A Ga_In (q = 0) center in ordered In0.4Ga0.6As0.6Sb0.4 in I-4m2, tetragonal (supercell size: 30 atoms) was studied in DFT (r2SCAN), where its calculated gap between the highest occupied and lowest unoccupied levels equals 0.055 eV.

Ni substituting for Cu in Cu2SiS3 in Cmc21 (1 in 12) was studied in r2SCAN+rVV10, where its calculated gap between the highest occupied and lowest unoccupied levels equals 0.554 eV.

Within DFT (LDA), Sb substituting for Hg (site 1 of 2) in MgHg2Zn2Te5 in R3m (1 in 8) is found to have a calculated gap between the highest occupied and lowest unoccupied levels of 0.000 eV.

Within hybrid DFT (HSE06), an Al_i (q = 0) center in CaAl2Se4 in Cccm, orthorhombic (supercell size: 28 atoms) is found to have a calculated gap between the highest occupied and lowest unoccupied levels of 0.000 eV.